compound  system  functional  remark  core-level C 1s binding-energy shift (relative to C bonded to H and 2 N in gaseous triazole, 1.32 and 1.34 Å from its heavy neighbours) [eV]
dried amorphous SiO2, with strained, exposed Si and 1.4 free OH per nm²  C atom (bonded to H and 2 N; C-N 1.33 Å) of intact adsorbed 1,2,4-triazole, coverage 0.69 per nm²  HSE06 ΔSCF on r²SCAN+rVV10 geometries  not checked against measurements; one small patch, and a learned potential made the glass; the surface is metastable, as it has a lower form; less sure, as electrons probably drifted into a level that the hole pulls down  1.63